First-principles data

With PBEsol (partly with r2SCAN force constants) + T-matrix and Boltzmann transport, we obtain for the point defect Sr_C in 3C-silicon carbide (charge +4, no free-carrier scattering, 1e20 defects/cm³) (remark: the same calculation in r2SCAN missed its lab check on dopants that give free carriers; from a small supercell, whose images affect the defect strongly; rough, as an atom is too loosely held to be harmonic) a lattice thermal conductivity at 300 K (with only the defect's mass change) of 202 W/(m K).